compound & system & theory & remark & isotropic ²⁷Al hyperfine coupling a [MHz] & axial ²⁷Al hyperfine coupling b (A∥ = a + 2b) [MHz] \\
\hline
2H-AlN & pair made of N-site C and Al-site Li (C$_{N}$–Li$_{Al}$), charge -2, spin 1/2, about C3v symmetry, nucleus: Al with 4 N at 1.90 to 1.94 Å, 2.8 Å from the atom with the most spin & r2SCAN on HSE06 geometries & the isotropic part lacks core polarization & -8.75 & 0.73 \\